First-principles data

trigonal AgCuPt intermetallic (P3m1) | optB88-vdW | electronic DOS in a window of about ±0.2 eV centered on the Fermi energy 0.371 states/eV per atom | mean Fermi velocity ⟨v$_F$⟩ 8.425 10⁵ m/s
cubic NaIn$_3$ intermetallic (Pm-3m), in the NaPb$_3$ lattice | PBEsol (remark: doubtful: the k-mesh, or the interpolation on it, may be too coarse) | electronic DOS in a window of about ±0.2 eV centered on the Fermi energy 0.537 states/eV per atom
Sn2SiGe3 (Imm2), -0.5% biaxial strain in the (001) plane | rSCAN | electronic DOS in a window of about ±0.2 eV centered on the Fermi energy 0.026 states/eV per atom
tetragonal MnCoPt$_3$Ni$_3$ intermetallic (P-4m2) | PBEsol | electronic DOS in a window of about ±0.2 eV centered on the Fermi energy 1.064 states/eV per atom | DOS spin polarization near E$_F$ -56.20 % | largest single-site spin moment (m$_{max}$) 3.640 Bohr magnetons